DFT results

When the (001) surface of NaSO2 [P2/c] (5.8 Å film) is calculated with r2SCAN, the ionization potential is 4.63 eV.
We ran PBEsol on the (0 0 1) PtGeSb surface [P21/c, #14] (11.7 Å film) and found that its nearest-neighbor distance averaged over all atoms is 2.499 angstrom, its separation of the film's two opposite outermost atomic planes is 9.795 angstrom and its min. internuclear distance is 2.413 angstrom.
We ran LDA on a sheet of NiSe2 and found that its ionization potential is 5.16 eV.
When a substitutional Mn impurity at the Cd site (site 1 of 2) in MgCd3Te4 [Pmm2, #25] (1 in 12) is calculated with SOGGA11, the total spin moment m_s of the cell is 5 μ_B and the maximum site-projected spin moment is 4.321 μ_B.
We ran rev-vdW-DF2 on HgSnBi2 [R-3m, #166] and found that its elastic tensor component C13 is 40.48 GPa, its elastic tensor component C33 is 49.59 GPa, its elastic tensor component C44 is 29.80 GPa, its ν (Hill average) is 0.364, its speed of sound (longitudinal, polycrystalline) is 2.535 km s⁻¹ and its shear sound speed (polycrystalline) is 1.173 km s⁻¹.
We ran MS0 on the (1 0 0) LaIrPdGa2 surface [P4/nmm, #129] (4.3 Å film) and found that its calculated band gap is 0.00 eV.
We ran HSE06 on Ru3Ir2Co [P-3m1, #164] and found that its calculated band gap is 0.00 eV.
When CaSn2S3 [I4/mmm, #139] is calculated with PBEsol, the average volume per atom is 23.4 Å³ per atom.
When neutral antisite Ni on the Ag sublattice in Ni4AgAl5 [P4/mmm, #123] (40-atom cell) is calculated with HSE12s, the average DOS within approximately ±0.4 eV of the Fermi level is 0.252 states/eV per atom.
We ran PBEsol on the (1 0 0) Na3AuO2 surface [P42/mnm, #136] (14.5 Å film) and found that its ionization potential is 3.52 eV.
We ran PBEsol on a (010) film of V3WRu2 (about 13 Å thick ({110} on the underlying cubic axes), with Fe for the outermost Ru) and found that its work function φ is 4.74 eV.
We ran PET-OMat-S (machine-learned potential) on the (1 0 0) CaPb4S5 surface [Immm, #71] (8.3 Å film) and found that its surface energy is 0.36 J/m2.
When KZrF5 [Immm] is calculated with HSE06, the heat of formation is -3.69 eV per atom.
When Sc3InCr2O12 [Amm2, #38] is calculated with PBEsol, the average volume per atom is 11.7 Å³ per atom.
When the (10-10) TaNbN2 surface [P-62m, #189] (10.3 Å film) is calculated with PBEsol, the work function φ is 4.31 eV.
When the (10-10) surface of Hf4CN3 [P-3m1] (13.6 Å film) is calculated with PBEsol, the calculated band gap is 0.00 eV.
When a neutral N vacancy (next to 6 V) in Zr4V2C3N3 [P3m1] (36-atom cell) is calculated with PBEsol+DMFT, the maximum long-time d-shell magnetic moment in the paramagnetic phase is 1.393 μ_B and the maximum short-time (τ = 0) d-shell moment is 2.155 μ_B.
We ran HSEsol on a (0 1 0)-oriented surface of scandium(III) telluride (Sc2Te3) [C2/m, #12] (12.2 Å film) (remark: doubtful: it includes the strain energy of another functional's geometry) and found that its surface energy is 0.39 J/m2.
We ran HISS on the (100) surface of HfGeO4 [P-421m] (9.2 Å film) and found that its calculated direct band gap is 5.854 eV.
We ran r2SCAN+rVV10 on Ta2Co2AlSb [I-42d] and found that its hole effective mass (harmonic mean over directions) is 0.672 m_e.
When PrTlTe2 [R-3m, #166] is calculated with PBEsol, the cell length a is 4.481 angstrom, the c lattice constant is 23.94 angstrom, the density ρ is 7.185 g/cm^3, the nearest-neighbor distance averaged over all atoms is 3.205 angstrom and the min. internuclear distance is 3.139 angstrom. Experiment gives it a = 4.59, c = 24.23 Å (α-NaFeO2 type) and a density of 6.76 g/cm³ (α-NaFeO2 type, X-ray density).
We ran r2SCAN on a neutral Pt vacancy (next to 12 Pt) in Pt7Ge [Fm-3m] (32-atom cell) and found that its average DOS within approximately ±0.4 eV of the Fermi level is 0.914 states/eV per atom.
We ran r2SCAN on a neutral vacant Y site in YCu4P2 [P42/mnm, #136] (28-atom cell, from the pure elements) and found that its energy of formation is 3.66 eV.
We ran HSE06 on Fr2Na3Br5 [C2/m, #12] and found that its min. internuclear distance is 2.890 angstrom.
We ran r2SCAN on a neutral Hf interstitial in Ba3Hf2VO9 [P-3m1, #164] (30-atom cell, from the pure elements) (remark: doubtful) and found that its energy of formation is 5.01 eV.
We ran r2SCAN on a neutral vacant Pb site (site 1 of 3) in lead metasilicate (PbSiO3) [P2/c, #13] (60-atom cell, from the pure elements) and found that its energy of formation is 5.13 eV.
We ran PBEsol on a (0 0 1)-oriented surface of calcium nitride hydride (Ca2NH) [Fd-3m, #227] (12.5 Å film) and found that its CBM depth below vacuum is 1.48 eV.
We ran HLE16 on a 2D slab of MnPt2Se6 [C2/m, #12] (2 layers) and found that its maximum site-projected spin moment is 4.035 μ_B.
We ran r2SCAN on the (0 1 0) LuNi surface [Pnma, #62] (8.0 Å film) and found that its work function φ is 3.68 eV.
When the (11-20) GeSi3C surface [R-3m, #166] (5.4 Å film) is calculated with PBEsol, the average DOS within approximately ±0.2 eV of the Fermi level is 0.301 states/eV per atom.
When a substitutional As impurity at the N site in δ′-niobium nitride [P63/mmc, #194] (1 in 18) is calculated with r2SCAN, the cell length a is 3.007 angstrom, the c lattice constant is 5.643 angstrom, the mean dopant–neighbour distance over the 6 closest atoms is 2.398 angstrom and the relative change in volume per atom is 3.697 %.
We ran r2SCAN on the (1 0 0) MgGa2GeN4 surface [I-42m, #121] (11.4 Å film) and found that its CBM depth below vacuum is 5.72 eV.